The band of the symmetric Ga-C stretch of CH3 bonded to Ga (mixed with the Ga-O stretch of O bonded to Ga and Si; motion of the slab's own bonds; 2 modes per cell) at the reacting site after the step O-SiMe3* + GaMe3 → O-GaMe2* + SiMe4 (earlier: SiMe3(NMe2) binds at O-H and loses NMe2 as HNMe2) on α-cristobalite SiO2(101) with 4.9 single silanols per nm² (1.6 nm² cell) was studied in r²SCAN+rVV10 (remark: the product may have lower forms; less sure, as it couples to atoms that were held), where its share of the named motion in the band equals 49 %.